Calculated properties

According to r2SCAN+rVV10, monoclinic Zn2BeCl6 (space group C2/c) has an electrons per atom (filled shells, Zn 3d) of 10, a band centre from the valence band top (filled shells, Zn 3d) of -4.94 eV, an electrons per atom (filled shells, Cl 3p) of 5.5 and a band centre from the valence band top (filled shells, Cl 3p) of -1.60 eV.

According to r2SCAN+U+rVV10, monoclinic RbCoVCl6 (space group C2) has an electron mass (at 2° from the normal to the bc plane) of 7.0 m_e and an electron mass (along b) of 10 m_e.

According to DFT-r2SCAN, monoclinic ScHf3Ni4 (space group Pm) has a field gradient Vzz (Sc) of -2.48 ×10²¹ V/m², a field gradient's asymmetry (Sc) of 0.97, a quadrupole coupling size (Sc) of 13.2 MHz and a highest NQR line (Sc) of 2.54 MHz.

According to DFT-r2SCAN, CsRhMo2O8 (space group P-3m1) has a bulk modulus of 34 GPa.

At the DFT-r2SCAN level, orthorhombic ScUSe3 (space group Cmcm) shows a mean Bader charge (Sc) of 1.78 e, a mean Bader charge (U) of 1.85 e and a mean Bader charge (Se) of -1.21 e.

At the DFT-r2SCAN level, monoclinic CoNi3Si4 (space group Pm) (remark: metallic, and in good metals electrons carry most of the heat) shows a bulk over shear modulus of 2.08, a longitudinal sound speed of 7.15 km/s, a transverse sound speed of 3.87 km/s, a mean sound speed of 4.32 km/s, a Debye temperature of 565 K and a minimum lattice thermal conductivity of 1.6 W/(m K).

According to r2SCAN+U, monoclinic Cs4Cu3F10 (space group C2/m) has an electrons per atom (filled shells, Cs 5p) of 6.0, a band centre from the valence band top (filled shells, Cs 5p) of -6.00 eV, an electrons per atom (filled shells, Cu 3d) of 9.1, a band centre from the valence band top (filled shells, Cu 3d) of -2.98 eV, an electrons per atom (filled shells, F 2p) of 5.8 and a band centre from the valence band top (filled shells, F 2p) of -2.64 eV.

At the r2SCAN+rVV10 level, monoclinic Ge3Cl5F (space group Cm) shows a nearest neighbours (Ge–F) of 1.79 Å and a nearest neighbours (Ge–Cl) of 2.26 Å.

At the r2SCAN+U level, trigonal MnPdIrO6 (space group P-31c) shows a mean Bader charge (Mn) of 1.79 e, a mean Bader charge (Pd) of 1.52 e, a mean Bader charge (Ir) of 2.16 e and a mean Bader charge (O) of -0.91 e.

According to DFT-r2SCAN, rhombohedral BaCaLa2In4 (space group R-3m) has an absorption of a small sphere in water (400 to 700 nm) of 24 μm²/μm³ and an absorption of a small sphere in water (700 to 1350 nm) of 5.2 μm²/μm³.

At the DFT-r2SCAN level, orthorhombic Sc4BiS2 (space group Cmcm) shows a reflectance (450 nm) of 32 %, a reflectance (550 nm) of 41 %, a reflectance (633 nm) of 48 % and a reflectance (650 nm) of 48 %.

According to r2SCAN+U+rVV10 shifted to the HSE06 gap, monoclinic YFe2Br8 (space group Cm) has a refractive index at 589 nm (at 32° from c) of 2.03, a refractive index at 589 nm (along b) of 2.11 and a refractive index at 589 nm (at 35° from a) of 2.16.

According to DFT-r2SCAN, tetragonal Ti4GeBi2 (space group I4/mcm) has a states at Fermi level with spin-orbit coupling of 0.85 per eV per atom.

At the r2SCAN+rVV10 shifted to the HSE06 gap level, triclinic K2SeS5 (space group P1) shows a calculated onset above band gap of 0.18 eV, an onset of direct absorption at 10 per μm of 2.45 eV, a direct absorption at 589 nm of 0.00 per μm and an efficiency of an ideal solar cell 0.5 μm thick by direct absorption of 14.4 %.

At the r2SCAN+rVV10 level, monoclinic Tl4GeSe4 (space group C2/c) shows an electrons per atom (filled shells, Tl 6s) of 1.8, a band centre from the valence band top (filled shells, Tl 6s) of -4.61 eV, an electrons per atom (filled shells, Tl 6p) of 1.1, an electrons per atom (filled shells, Ge 4s) of 1.3, a band centre from the valence band top (filled shells, Ge 4s) of -9.54 eV and an electrons per atom (filled shells, Ge 4p) of 2.3.

At the DFT-r2SCAN level, orthorhombic Ti3Si (space group Pmmn) shows a reflectance (450 nm) of 51 %, a reflectance (550 nm) of 55 %, a reflectance (633 nm) of 56 % and a reflectance (650 nm) of 56 %.